Within HSE06 hybrid DFT, Sn$_{i}$ migration in α-quartz GeO$_2$ (q=+4) (remark: r2SCAN's barrier changed by -0.35 eV from the smaller supercell to the larger, so it may not be converged in the cell's size) is found to have a migration energy along [0 0 1] of 0.79 eV.
Ge migration by the interstitial mechanism in Si2N2O (space group Cmc21) (orthorhombic, charge +2) was studied in r2SCAN meta-GGA, where its migration energy along [0 0 1] equals 0.69 eV.